Zr4PtAl intermetallic (I422)
functional: DFT (r2SCAN)
G: 22 GPa
Young modulus: 62 GPa

HgTa2O6 (Pbcn)
functional: r2SCAN+rVV10
G: 43 GPa
Young modulus: 116 GPa

Cu2SiTeS2 (Imm2)
functional: r2SCAN+rVV10
G: 35 GPa
Young modulus: 92 GPa

HfMoAl intermetallic (Cmcm)
functional: DFT (r2SCAN)
G: 67 GPa
Young modulus: 176 GPa

La3VO6 (lanthanum vanadium oxide) (Cmc2_1)
functional: r2SCAN+U
G: 45 GPa
Young modulus: 120 GPa

CuCd2GaTe4 (copper cadmium gallium telluride) (I-4)
functional: r2SCAN+rVV10
G: 19 GPa
Young modulus: 51 GPa

Ba2PdO4 (I4/mmm)
functional: DFT (r2SCAN)
G: 53 GPa

FeCu (P4/mmm)
functional: DFT (r2SCAN)
G: 70 GPa
Young modulus: 183 GPa

Ti7Co16Ge8Bi (Fm-3m)
functional: DFT (r2SCAN)
G: 81 GPa
Young modulus: 211 GPa

LiGaI3 (P21/m)
functional: r2SCAN+rVV10
G: 9 GPa
Young modulus: 23 GPa

Mg8CdIr7F48 (magnesium cadmium iridium fluoride) (R-3)
functional: DFT (r2SCAN)
G: 24 GPa
Young modulus: 57 GPa

PdSiS3 (C2/m)
functional: r2SCAN+rVV10
G: 13 GPa
Young modulus: 34 GPa

MgCuAl2 (Cmcm)
functional: DFT (r2SCAN)
G: 53 GPa
Young modulus: 132 GPa

Nb2AlB6 (niobium aluminum boride) (P6/mmm)
functional: DFT (PBEsol)
G: 159 GPa
Young modulus: 392 GPa

Ca8Mg8(NO4)(AsO4)7F8 (C2)
functional: DFT (r2SCAN)
G: 42 GPa
Young modulus: 109 GPa

CaBi4O9 (calcium bismuth oxide) (P2/c)
functional: DFT (r2SCAN)
G: 42 GPa
Young modulus: 108 GPa

ScZnGa2 intermetallic (P4/mmm)
functional: DFT-LDA
G: 70 GPa
Young modulus: 171 GPa

Cu8Ge (copper germanide) (I4/mmm)
functional: r2SCAN+rVV10
G: 50 GPa
Young modulus: 136 GPa

La5Bi4Se (lanthanum bismuth selenide) (Immm)
functional: r2SCAN+rVV10
G: 32 GPa
Young modulus: 81 GPa

Y3Rh7Ge4 (yttrium rhodium germanide) (C2/m)
functional: DFT (r2SCAN)
G: 68 GPa
Young modulus: 179 GPa

black dioptase (CuSiO3) (R-3)
functional: r2SCAN+U
G: 35 GPa
Young modulus: 93 GPa

In2Bi intermetallic (P6_3/mmc)
functional: DFT-LDA
G: 10 GPa
Young modulus: 29 GPa

Sc2Zr3C4 (scandium zirconium carbide) (C2/m)
functional: DFT (PBEsol)
G: 115 GPa
Young modulus: 278 GPa

Sm5Bi4Te (I4/m)
functional: r2SCAN+rVV10
G: 37 GPa
Young modulus: 92 GPa